| Compound | Symmetry | System | Theory | Remark | Calculated electronic band gap [eV] | expt. |
|---|---|---|---|---|---|---|
| MgAl2GeN4 | I-42m, #121 | (100)-oriented surface, t_film = 9.0 Å | LDA | doubtful: the gap is so narrow that the bands may be crossed or inverted | 0.05 | - |
| Rh2NiAl4 | R-3m, #166 | (0001)-oriented surface, t_film = 20.0 Å | HSE06 | - | 0.00 | - |
| HfZrTiS2Se4 | P-1, #2 | - | HSE06+D3(BJ) | - | 0.83 | - |
| MgCr5Te6Se2 | R3m, #160 | - | PBEsol | - | 0.00 | - |
| DyAgSb2 | P4/nmm, #129 | - | HSE06 | - | 0.00 | - |
| Ti2Nb3Ru5 | - | film, in (100) orientation,, ~13 Å slab cut parallel to {211} of the cubic parent structure, with Al occupying the outermost Ru sites | r2SCAN | - | 0.00 | - |
| Na4SnSe4 | P-421c | (001) surface, 14.5 Å film | rVV10 | - | 1.45 | bulk Na4SnSe4 (tetragonal): band gap 2.17 eV (single crystal) |
| ZrSnO4 | C2/c, #15 | - | HISS | - | 6.21 | - |
| FrNa2SbS4 | I-42m, #121 | (100)-oriented surface, t_film = 11.0 Å | r2SCAN+rVV10 | - | 2.63 | - |
| Mg5PdCu4 | P4/mmm, #123 | (110)-oriented surface, t_film = 4.4 Å | HSE06 | - | 0.00 | - |
| Zn3S2Te | Imm2, #44 | (100)-oriented surface, t_film = 9.9 Å | HSEsol | - | 3.03 | - |
| WMoCr | P3m1, #156 | (11-20)-oriented surface, t_film = 6.5 Å | HSE06 | - | 0.00 | - |
| Hf4NbC2N3 | I4mm, #107 | - | HSE06 | - | 0.00 | - |
| Pd7In | - | film, in (100) orientation,, about 8 Å thick, with aluminum in place of the outermost indium | HISS | - | 0.00 | - |
| K2HgTe2 | C2/m | - | HSE06 | - | 2.40 | - |
| Pb3SnSe4 | I4/mmm, #139 | (100)-oriented surface, t_film = 9.1 Å | HISS | - | 0.97 | - |